## CdSiSb<sub>2</sub> (space group P4/mmm, #123), on the lattice of ZnSiSb2
WC results
density of states within about 0.2 eV of the Fermi energy: 0.470 states/eV per atom

## BiHgO<sub>2</sub> (space group R-3m, #166)
PBE+D3 results
density of states within about 0.2 eV of the Fermi energy: 0.557 states/eV per atom
avg. Fermi velocity v<sub>F</sub>: 3.334 10⁵ m/s

## SnGe (space group F-43m, #216)
MS2 results
remark: doubtful
density of states within about 0.2 eV of the Fermi energy: 0.018 states/eV per atom

## Al<sub>2</sub>NiCo<sub>3</sub> (space group Amm2, #38)
DFT (PBE) results
density of states within about 0.2 eV of the Fermi energy: 0.883 states/eV per atom
spin polarization near the Fermi level: -60.50 %
maximum site-projected spin moment: 1.587 μB

## Ga<sub>2</sub>NP (space group P-6m2, #187), on the lattice of Al2NP
DFT (PBEsol) results
remark: doubtful
density of states within about 0.2 eV of the Fermi energy: 0.069 states/eV per atom

## Cu<sub>2</sub>SSe (space group P4mm, #99), on the lattice of Fe2SSe
DFT (r2SCAN) results
density of states within about 0.2 eV of the Fermi energy: 0.685 states/eV per atom
avg. Fermi velocity v<sub>F</sub>: 4.258 10⁵ m/s

## InGa<sub>2</sub>PBi<sub>2</sub> (space group I-4m2, #119), -3% biaxial strain in the (001) plane
DFT (PBEsol) results
remark: doubtful: the average over energy may be far from the value at the Fermi level itself, and can even change the other way
density of states within about 0.2 eV of the Fermi energy: 0.193 states/eV per atom

## AlB2-type ZrB2 (space group P6/mmm)
PW91 results
density of states within about 0.2 eV of the Fermi energy: 0.099 states/eV per atom

## Co<sub>5</sub>Ti<sub>3</sub> (space group Im-3m, #229)
DFT (PBE) results
density of states within about 0.2 eV of the Fermi energy: 1.415 states/eV per atom
spin polarization near the Fermi level: -51.78 %
maximum site-projected spin moment: 0.811 μB

## marcasite-type nickel diantimonide, +0.8% biaxial strain in the (010) plane
r²SCAN+rVV10 results
density of states within about 0.2 eV of the Fermi energy: 0.389 states/eV per atom

## CuCo<sub>5</sub> (space group P-6m2, #187), +3% biaxial strain in the (0001) plane, other dimensions held
DFT (PBE) results
density of states within about 0.2 eV of the Fermi energy: 0.925 states/eV per atom
spin polarization near the Fermi level: -64.93 %
maximum site-projected spin moment: 1.664 μB
avg. in-plane stress (+ = tension): 12.01 GPa

## WHf<sub>4</sub>C<sub>5</sub> (space group R-3m, #166), +1.6% uniaxial strain along [0001]
LDA (VWN) results
density of states within about 0.2 eV of the Fermi energy: 0.202 states/eV per atom

## cubic CaRuO3 (space group Pm-3m), on the lattice of SrRuO3
DFT (PBE) results
density of states within about 0.2 eV of the Fermi energy: 0.368 states/eV per atom
spin polarization near the Fermi level: -18.19 %
maximum site-projected spin moment: 1.155 μB

## BiAgLi<sub>2</sub> (space group F-43m, #216), +1.5% uniaxial strain along [001], other dimensions held
WC results
density of states within about 0.2 eV of the Fermi energy: 0.068 states/eV per atom

## NbTaC<sub>2</sub> (space group P-6m2, #187), on the lattice of TaNbN2
RPBE results
density of states within about 0.2 eV of the Fermi energy: 0.771 states/eV per atom
avg. Fermi velocity v<sub>F</sub>: 3.732 10⁵ m/s

## tin ditelluride (SnTe<sub>2</sub>) (space group P6<sub>3</sub>mc, #186)
DFT (LDA) results
remark: doubtful
density of states within about 0.2 eV of the Fermi energy: 0.574 states/eV per atom

## YSc (space group P-6m2, #187), on the lattice of DyY
DFT (PBE) results
density of states within about 0.2 eV of the Fermi energy: 2.081 states/eV per atom
avg. Fermi velocity v<sub>F</sub>: 2.305 10⁵ m/s

## AuCoFe (space group Pmm2, #25)
DFT (PBEsol) results
density of states within about 0.2 eV of the Fermi energy: 0.932 states/eV per atom
spin polarization near the Fermi level: -67.15 %
maximum site-projected spin moment: 2.814 μB

## Fe<sub>2</sub>LiNaP<sub>2</sub> (space group P4mm, #99)
SCAN results
density of states within about 0.2 eV of the Fermi energy: 0.401 states/eV per atom

## InGaNSb (space group P4/mmm, #123)
DFT (LDA) results
density of states within about 0.2 eV of the Fermi energy: 0.552 states/eV per atom
avg. Fermi velocity v<sub>F</sub>: 6.872 10⁵ m/s

## SnLi<sub>4</sub>SiP<sub>4</sub> (space group Amm2, #38)
DFT (PBEsol) results
density of states within about 0.2 eV of the Fermi energy: 0.222 states/eV per atom

## Sc6InSnC2 (space group Fm-3m), -1% uniaxial strain along [110]
DFT (PBE) results
density of states within about 0.2 eV of the Fermi energy: 0.355 states/eV per atom
total energy per atom referenced to zero strain: 1.217 meV/atom
uniaxial tensile stress (negative in compression): -1.983 GPa

## AlCr<sub>2</sub>B<sub>2</sub> MAB phase, +1% biaxial strain in the (100) plane
WC results
density of states within about 0.2 eV of the Fermi energy: 0.470 states/eV per atom

## MnRbTe<sub>2</sub> (space group I-4m2, #119), +3% biaxial strain in the (001) plane
DFT (r2SCAN) results
density of states within about 0.2 eV of the Fermi energy: 0.437 states/eV per atom
avg. Fermi velocity v<sub>F</sub>: 3.813 10⁵ m/s
spin polarization near the Fermi level: 100 %
maximum site-projected spin moment: 3.940 μB

## BiSb (space group Fm-3m)
r²SCAN+rVV10 results
remark: doubtful
density of states within about 0.2 eV of the Fermi energy: 0.167 states/eV per atom
avg. Fermi velocity v<sub>F</sub>: 6.890 10⁵ m/s

## Ni6GaSi (space group P4/mmm), +2% uniaxial strain along [110], other dimensions held
optB88-vdW results
density of states within about 0.2 eV of the Fermi energy: 0.933 states/eV per atom

## rhenium (Re) (space group Fm-3m, #225)
rev-vdW-DF2 results
density of states within about 0.2 eV of the Fermi energy: 0.877 states/eV per atom
avg. Fermi velocity v<sub>F</sub>: 7.238 10⁵ m/s

## WReS4, sheet
DFT (PBEsol) results
density of states within about 0.2 eV of the Fermi energy: 0.292 states/eV per atom

## rock-salt SiC (space group Fm-3m), +3% biaxial strain in the (001) plane, other dimensions held
DFT (r2SCAN) results
density of states within about 0.2 eV of the Fermi energy: 0.169 states/eV per atom
avg. Fermi velocity v<sub>F</sub>: 5.569 10⁵ m/s

## AlAgRhRu (space group F-43m, #216)
DFT (r2SCAN) results
density of states within about 0.2 eV of the Fermi energy: 1.104 states/eV per atom
avg. Fermi velocity v<sub>F</sub>: 3.111 10⁵ m/s

## Ga<sub>3</sub>Au (space group Pm-3n, #223)
DFT (PBE) results
remark: doubtful
density of states within about 0.2 eV of the Fermi energy: 0.443 states/eV per atom

## titanium arsenide (TiAs) (space group Fm-3m, #225)
DFT (PBE) results
density of states within about 0.2 eV of the Fermi energy: 0.756 states/eV per atom
avg. Fermi velocity v<sub>F</sub>: 4.448 10⁵ m/s